Calculated properties

MgZnSn$_2$As$_4$ in C2 by mBJ -> computed band gap 0.98 eV
Ge$_2$S$_3$H$_2$ in R$\bar{3}$, (0001) biaxial strain, ε = -0.75% by evGW@r2SCAN -> computed band gap 5.15 eV
TiZrSnSe$_6$ in P312 by HSE06 -> computed band gap 0.47 eV
C$_{34}$H$_{22}$S$_4$ in C2/m by r2SCAN+D3(BJ) -> computed band gap 1.00 eV